First-principles data

| compound | symmetry | method | result |
|---|---|---|---|
| CaWP2 | P6_3/mmc | r2SCAN+rVV10 | calculated bandgap energy 0.00 eV |
| ordered Ba0.5Ca0.5F3 | P2/m | HSE06 | calculated bandgap energy 2.25 eV |
| Ba2Sb | I4/mmm | r²SCAN | planar-surface α_s 68 %; light transmittance τ_v of a layer of thickness 200 nm under daylight illumination 0.0 %; second-largest principal plasma energy ħω_p as a fraction of the largest 1 |
| Hf2ZnH2 | I4/mmm | anisotropic Eliashberg theory in PBEsol | anisotropic Eliashberg T_c 0.0 K |